LaCo2Al5 (space group Immm) | DFT (r2SCAN) | N(E_F): 0.53 per eV per atom
tetragonal Sc6MgAl (space group P4/mmm, no. 123) | DFT (r2SCAN) | N(E_F): 1.00 per eV per atom
rhombohedral Sr2PdZnAl6 (space group R-3, no. 148) | DFT (r2SCAN) | N(E_F): 0.20 per eV per atom
Ni2PtGe4 (space group R-3m) | DFT (r2SCAN) | N(E_F): 0.31 per eV per atom
tetragonal LaNiGa3 (space group I-4m2, no. 119) | DFT (r2SCAN) | N(E_F): 0.45 per eV per atom
orthorhombic La2MgRu (space group Cmcm, no. 63) | r2SCAN+rVV10 | N(E_F): 0.72 per eV per atom
Ba2Pd4ZnIn3 (space group P-4m2) | DFT (r2SCAN) | N(E_F): 0.54 per eV per atom
rhombohedral Y3PdZn8 (space group R3m, no. 160) | DFT (r2SCAN) | N(E_F): 0.43 per eV per atom
cubic MnRh3S4 (space group P-43m, no. 215) | DFT (r2SCAN) | N(E_F): 0.73 per eV per atom
tetragonal Sc5Cu3 (space group P4/mmm, no. 123) | DFT (r2SCAN) | N(E_F): 0.78 per eV per atom
tetragonal MnAu5Sb (space group P4/mmm, no. 123) | DFT (r2SCAN) | N(E_F): 0.40 per eV per atom
RhV2Te6 (space group C2/m) | r2SCAN+rVV10 | N(E_F): 0.24 per eV per atom